{"compound": "(11-20) Ba4ZrO6 surface", "space_group": "R-3c, rhombohedral", "method": "r²SCAN", "ionization potential [eV]": 3.65}
{"compound": "(010) vivianite-type Ni3(PO4)2·8H2O surface", "method": "r2SCAN+U+rVV10", "ionization potential [eV]": 6.00}
{"compound": "(010) Lu8Y7VO24 surface", "space_group": "P-3m1, trigonal", "method": "r²SCAN", "ionization potential [eV]": 2.72}
{"compound": "(110) defect stannite zinc gallium selenide surface", "space_group": "I-42m, tetragonal", "method": "r2SCAN+rVV10", "ionization potential [eV]": 5.86}
{"compound": "C8O4Se2", "space_group": "Pnnm", "system": "(101) surface", "method": "r2SCAN+rVV10", "ionization potential [eV]": 6.00}
{"compound": "(100) olivine magnesium orthosilicate surface", "method": "r²SCAN", "ionization potential [eV]": 5.84}
{"compound": "CaSc2O4 (calcium scandate)", "space_group": "Fd-3m, cubic", "system": "(100)-oriented surface", "method": "r²SCAN", "ionization potential [eV]": 5.38}
{"compound": "(001) orthorhombic distrontium silicide surface", "method": "r2SCAN+rVV10", "ionization potential [eV]": 2.53}
{"compound": "(10-14) NaNdO2 surface", "space_group": "R-3m, rhombohedral", "method": "r²SCAN", "remark": "4f levels left out", "ionization potential [eV]": 4.33}
{"compound": "(100) olivine-type Mg2GeS4 surface", "method": "r²SCAN", "ionization potential [eV]": 6.84}
{"compound": "double perovskite Sr2AlTaO6", "space_group": "Fm-3m", "system": "(311) surface", "method": "r²SCAN", "ionization potential [eV]": 5.15}
{"compound": "ilmenite-type NiMnO3", "space_group": "R-3", "system": "(0001) surface", "method": "r²SCAN", "ionization potential [eV]": 5.39}
{"compound": "PbBiVO5", "space_group": "C2/m", "system": "(11-1) surface", "method": "r²SCAN", "ionization potential [eV]": 5.26}
{"compound": "(100) OsAsSe surface", "space_group": "P2_1/c, monoclinic", "method": "r²SCAN", "ionization potential [eV]": 5.20}
{"compound": "(121) orthorhombic perovskite yttrium indium oxide surface", "method": "r2SCAN+rVV10", "ionization potential [eV]": 6.32}
{"compound": "(110) In2GeS surface", "space_group": "I-42d, tetragonal", "method": "r2SCAN+rVV10", "ionization potential [eV]": 5.01}
{"compound": "(01-12) α-iron(III) fluoride surface", "method": "r2SCAN+U", "ionization potential [eV]": 9.60}
{"compound": "Ca2PI", "space_group": "R-3m", "system": "(0001) surface", "method": "r2SCAN+rVV10", "ionization potential [eV]": 5.16}
{"compound": "(100) NaBaNdWO6 surface", "space_group": "F-43m, cubic", "method": "r²SCAN", "remark": "4f levels left out", "ionization potential [eV]": 4.60}
{"compound": "(11-20) Cd5Te4S surface", "space_group": "R3m, rhombohedral", "method": "r²SCAN", "ionization potential [eV]": 5.61}
{"compound": "(11-20) HgInSbTe surface", "space_group": "R3m, rhombohedral", "method": "r2SCAN+rVV10", "ionization potential [eV]": 4.93}
{"compound": "(001) Cu2NiO3 surface", "space_group": "Pmmn, orthorhombic", "method": "r²SCAN", "ionization potential [eV]": 4.29}
{"compound": "HfNbN3", "space_group": "Pnma", "system": "(100) surface", "method": "r²SCAN", "ionization potential [eV]": 5.71}
{"compound": "(010) Sc(SH)S surface", "space_group": "Cmc2_1, orthorhombic", "method": "r2SCAN+rVV10", "ionization potential [eV]": 6.30}
{"compound": "(11-20) CdAl4As4S surface", "space_group": "R3m, rhombohedral", "method": "r²SCAN", "ionization potential [eV]": 5.68}
{"compound": "(130) alpha-zinc orthovanadate surface", "method": "r²SCAN", "ionization potential [eV]": 7.93}
{"compound": "(001) Ag2WSe4 surface", "space_group": "I-42m, tetragonal", "method": "r2SCAN+rVV10", "ionization potential [eV]": 5.38}
{"compound": "Mg3Ta2O8", "space_group": "C2/c", "system": "(010) surface", "method": "r²SCAN", "ionization potential [eV]": 6.85}
{"compound": "alpha-AgGaO2", "space_group": "R-3m", "system": "(01-12) surface", "method": "r²SCAN", "ionization potential [eV]": 5.49}
{"compound": "(001) DyBi2O4Cl surface", "space_group": "P4/mmm, tetragonal", "method": "r²SCAN", "remark": "4f levels left out", "ionization potential [eV]": 6.89}
{"compound": "(201) Nb4O5 surface", "space_group": "P4_2/nmc, tetragonal", "method": "r²SCAN", "ionization potential [eV]": 3.91}
{"compound": "(001) BaAg2GeS4 surface", "space_group": "I-42m, tetragonal", "method": "r2SCAN+rVV10", "ionization potential [eV]": 5.24}